Compound	Symmetry	Case	Functional	Remark	Lowest zone-centre optic mode frequency (negative when imaginary) [cm-1]
GeHfNi4Zn2	P4/mmm	-	PBEsol	-	79.68
Fe2Ni3Pd4	C2/m	-	EAM (force field)	-	78.84
MnNi15	Pm-3m	-	MEAM (force field)	-	-107.0
SrMgGa4	P-6m2	-	PET-OMat-S (machine-learned potential)	-	50.46
C4H12Br6O4Ta2	P-1	at p = 0.5 GPa	HSE06+D3(BJ)	-	29.99
LiAs3O8	C2/m	-	MACE-MPA-0 (machine-learned potential)	-	-81.49
Ni9SbSn2	P4/mmm	-	MACE-MPA-0 (machine-learned potential)	-	83.96
Pt4Cu3	I4/mmm	-	r2SCAN	-	52.29
Pt7Al3	C2/m	-	MACE-MPA-0 (machine-learned potential)	-	56.39
Nb3Se8W	P-6m2	-	GFN1-xTB (tight binding)	-	-29.49
GaSSe	P-1	-	rVV10	-	33.45
BrH3LiN	P2_1	-	rev-vdW-DF2	doubtful: the cell may not be fully relaxed	-56.32
Cu3Ni6PdSn2	P-3m1	-	SevenNet-0 (machine-learned potential)	-	43.29
AgFePt2	P4/mmm	-	PET-OMat-S (machine-learned potential)	-	75.21
CHN	I4mm	at p = 4 GPa	r2SCAN+D3(BJ)	-	299.6
Hf3Pd6TiZr2	Cmm2	-	PET-MAD-S 1.6 (machine-learned potential)	-	31.52